Simulation summary

Al2 Se4 Te1 (space group I4/m) by PBEsol => static dielectric constant κ 16.9